First-principles data

With TASK, we obtain for a two-dimensional crystal of AgP2VS6 (remark: not the ground state) a largest single-site spin moment (m_max) of 2.118 μ_B.
Calculations on the (010) surface of Ge5S2SeTe2 (space group Cm) (7.9 Å film) with hybrid DFT (HSE06) yield an IP of 5.02 eV.
Calculations on orthorhombic La2Y3Bi4Sb (space group Imm2) with WC (remark: doubtful: it includes the strain energy of another functional's geometry) yield a formation energy referenced to the Immm phases of La5Bi4Sb and Y5Bi4Sb of 16.74 meV per atom.
With AM05, we obtain for Au_Ni in rhombohedral Ta2NiAl3 (space group R-3m) (1 in 4) an electronic density of states near the Fermi level (within about 0.4 eV) of 0.485 states/eV per atom.
With DFT (PBEsol), we obtain for the (100) surface plane of orthorhombic Cd4HgSeTe4 (space group Imm2) (9.1 Å film) a conduction band minimum below the vacuum level of 4.07 eV.
With DFT (PBEsol), we obtain for orthorhombic HfTaGe (space group Pnma) an electronic density of states near the Fermi level (within about 0.4 eV) of 0.497 states/eV per atom.
With SevenNet-l3i5 (machine-learned potential), we obtain for monoclinic Zr3Ni2Si4 (space group C2/m) a cell volume per atom of 15.5 Å³/atom.
Calculations on V_Pd× in cubic Co3PdN (space group Pm-3m) (40-atom cell) with mBEEF yield an electronic density of states near the Fermi level (within about 0.4 eV) of 0.605 states/eV per atom, a spin polarisation near the Fermi level of -69.72 %, a cell spin magnetic moment of 44.3 μ_B and a largest single-site spin moment (m_max) of 1.823 μ_B.
With PET-OMat-S (machine-learned potential), we obtain for orthorhombic RuCo4Al2Si3 (space group Amm2) a Hill shear modulus of 74.05 GPa, a Hill Young's modulus EH of 198.1 GPa, a frequency of the highest optical mode at Γ in the computed cell of 388.9 cm-1, a formation energy referenced to the Cmmm phases of RuCo4Al5 and RuCo4Si5 of -53.91 meV per atom, a ν (Hill average) of 0.338 and a polycrystalline longitudinal sound velocity of 6.630 km s⁻¹.
Calculations on Zr_Hf× in hexagonal HfZrCGe (space group P-6m2) (32-atom cell, from the pure elements) with DFT (r2SCAN) yield an energy of formation of -0.03 eV.
With MACE-MPA-0 (machine-learned potential), we obtain for Cu_Zn in tetragonal Ca2ZnN2 (space group I4/mmm) (1 in 5) a substitution energy E_sub of 0.54 eV.
With DFT-LDA, we obtain for a sheet of GeGaSbSe (space group P3m1) (2 layers) an electron effective mass m* of 0.13 m_0.